At the r²SCAN+SOC level, a (100) slab of Cs2ZnSnTe4 in I-42m (d_slab = 18.0 Å) (remark: doubtful: it includes the strain energy of another functional's geometry) shows a surface energy of 0.19 J/m2.
At the EAM (force field) level, Fe4Pt3Cu2 in C2/m shows a shear modulus (Hill average) of 39.62 GPa, a Young's modulus (Hill average) of 110.5 GPa, a highest zone-centre vibration of the computed cell of 257.8 cm⁻¹, a Poisson's ratio (Hill average) of 0.394, a longitudinal speed of sound in a polycrystal of 4.005 km/s and a transverse speed of sound in a polycrystal of 1.673 km/s.